Computed values

PBEsol predicts that magnesium- and tantalum-codoped wurtzite AlN, with 4.17% and 2.08% of cation sites occupied, respectively (fully relaxed, one Al45Mg2TaN48 SQS, uniform switching through the layered hexagonal (P6_3/mmc) structure) (remark: not checked against measurements) has a switching barrier of 163.4 meV per formula unit, an energy of the reversed state relative to the start, with the dopants left in place of 1.1 meV per formula unit and a spontaneous polarization (half the charge switched along c) of 131.3 μC/cm².